DFT results

At the SG4 level, neutral antisite Cu on the Al sublattice in Ni₃CuAl₄ (Im-3m) (32 atoms per supercell) shows a density of states within about 0.4 eV of the Fermi level of 0.374 states/eV per atom.

At the r2SCAN meta-GGA level, a (11-20) slab of LaAu₄AgGa₂ (R-3m) (8.9-Å-thick slab) shows a mean distance to the nearest neighbour of 2.733 Å, a distance between the film's outermost nuclei of 7.309 Å and a shortest distance between two atoms of 2.591 Å.

According to PET-OMat-S (machine-learned potential), a Ge dopant on an Al site (site 2 of 2) in Ga₃Al₄N₇ (C2/m) (on 1 of 16 sublattice sites) has a substitution energy of 3.70 eV.

According to mTASK, Cs₂PdH₂ (Pnnm) has a theoretical band gap of 3.58 eV.

According to r2SCAN+D3(BJ), a Sb dopant on a Ge site in C11b molybdenum digermanide (on 1 of 18 sublattice sites) has a substitution energy of 1.02 eV.

At the r2SCAN meta-GGA level, a (100) slab of FeRhCu₂ (I-4m2) (3.7-Å-thick slab) shows a density of states within about 0.2 eV of the Fermi level of 0.644 states/eV per atom and a largest spin moment on one atom of 3.378 μB.

At the HSE06 hybrid DFT level, the neutral Na self-interstitial in ordered Rb₁.₅Na₀.₅BeF₄ (P-3m1) (28 atoms per supercell) shows a theoretical widest gap near the Fermi level of 7.843 eV and a theoretical gap between filled and empty levels of 0.000 eV.

At the r2SCAN meta-GGA level, a S dopant on a P site (site 5 of 6) in ordered GaP₀.₇₅As₀.₂₅ (Pm) (on 1 of 12 sublattice sites) shows a substitution energy of 0.71 eV.

According to MACE-MPA-0+D3(BJ) (machine-learned potential), a (010) slab of ordered In₀.₂Ga₀.₂Al₀.₆P (Imm2) (7.8-Å-thick slab) has a surface energy of 0.98 J/m2.

According to r2SCAN+SOC, a neutral Ag vacancy defect (next to 7 Ag, 2 Au and 2 Zn) in Au₃Ag₇Zn (P3) (33 atoms per supercell) has a density of states within about 0.4 eV of the Fermi level of 0.254 states/eV per atom.

At the HSE06 hybrid DFT level, AgBi₂O₃F (P2₁/m) shows a theoretical widest gap near the Fermi level of 2.599 eV and a theoretical gap between filled and empty levels of 2.599 eV.

According to DFT (PBEsol), Ca₂PdAu (P2₁/m) has a bulk modulus of 54 GPa.

According to HSE06 hybrid DFT, Fe₅Ir (Cmmm) has a density of states within about 0.2 eV of the Fermi level of 0.397 states/eV per atom, a spin polarisation near the Fermi level of -48.23 % and a largest spin moment on one atom of 3.131 μB.

At the WC level, rock-salt zinc sulfide shows a theoretical band gap of 0.00 eV. As measured, ZnS (sphalerite, F-43m) has a band gap of 3.6 eV.

According to HSE06 hybrid DFT, a Cr dopant on a Hf site in cubic hafnium(IV) nitride (on 1 of 12 sublattice sites) has a substitution energy of 4.73 eV.

At the r2SCAN meta-GGA level, a (11-20) slab of Co₅NiCu (R3m) (3.7-Å-thick slab) shows a density of states within about 0.2 eV of the Fermi level of 0.777 states/eV per atom, a spin polarisation near the Fermi level of -56.22 % and a largest spin moment on one atom of 2.122 μB.

At the r2SCAN meta-GGA level, ordered AlSb₀.₅P₀.₅ (P-4m2) shows a theoretical band gap of 0.96 eV.

At the DFT (PBEsol) level, PbSnSTe (Cm) shows a volume of 28.4 Å³/atom.

According to r2SCAN meta-GGA, LaPtPdIn (P-6m2) has a density of states within about 0.2 eV of the Fermi level of 0.466 states/eV per atom.

At the HSE06 hybrid DFT level, a (100) slab of Ru₂CoAl₃ (P4/nmm) (10.4-Å-thick slab) shows a work function of 4.77 eV.

According to GFN1-xTB (tight binding), a neutral Si vacancy defect (site 1 of 7) in Ge₂Si₇C (R3m) (30 atoms per supercell) has a density of states within about 0.4 eV of the Fermi level of 0.330 states/eV per atom.

According to DFT (PBEsol), a W dopant on a Mo site in MoMn₂Ga (P4/mmm) (W doping level: 25%) (remark: doubtful) has a net spin moment of the cell of 2.272 μB.

At the r2SCAN meta-GGA level, a neutral Nb vacancy defect in HfTa₄Nb₂C₇ (P-1) (28 atoms per supercell) shows a mean outward shift of the defect site's first shell of neighbours of 0.058 Å and a largest shift of a host atom of 0.113 Å.

According to r2SCAN meta-GGA, a Pb dopant on a Sn site in MgGa₂SnN₄ (I-42m) (on 1 of 4 sublattice sites) has a substitution energy of 1.95 eV.

According to DFT (PBEsol), Co₃NiCu₂ (Pm) has a bulk modulus of 208 GPa.

At the MS-B86bl level, a (10-10) slab of Pd₂AgSn₂ (P-3m1) (7.8-Å-thick slab) (remark: doubtful: it includes the strain energy of another functional's geometry) shows a surface energy of 1.15 J/m2.

According to r2SCAN meta-GGA, a (100) slab of RuCo₂Cu (I-4m2) (5.3-Å-thick slab) has a net magnetic moment of 1.49 μB/atom.

At the vdW-DF2 level, a two-dimensional structure of CaBi₂S₄ (R-3m) (1 monolayer) shows a cleavage energy of 0.25 J/m2.

At the r2SCAN+rVV10 level, YNi₂Al₂ (I4/mmm) shows a density of states within about 0.2 eV of the Fermi level of 0.620 states/eV per atom.

According to r2SCAN meta-GGA, LaAu10Ag2 (P-1) has a lattice constant a of 5.581 Å, a lattice constant b of 7.228 Å and a lattice constant c of 7.275 Å.

According to MACE-MPA-0+D3(BJ) (machine-learned potential), Hf2ZrS3Se3 (P31m) (remark: without LO-TO splitting) has a highest zone-center phonon frequency of 306 cm-1.

According to BEEF-vdW, an In dopant on a Zn site in RuZn₆ (Fm-3m) (on 1 of 24 sublattice sites) (remark: doubtful: it includes the strain energy of another functional's geometry) has a substitution energy of 0.74 eV.